Computed values

Q: What does transition-state theory on r2SCAN+rVV10 give for HfCl4 adsorbed on a full inhibitor layer of pivalic acid (bound by tBuCOOH + OH* → C5H9O2* + H2O; 3.3 per nm²) on a-HfO2 with a surface OH coverage of 6.7 per nm² (cell footprint 1.19 nm², gas pressure set to 10 Pa) (remark: not checked against measurements; it binds more strongly between the inhibitors; one patch of a glass that a learned potential made; rates may be too high at low temperature; with estimated vibrations)?
A: The log10 θ_mol,eq (fractional, non-reactive) at 250 °C is -9.1.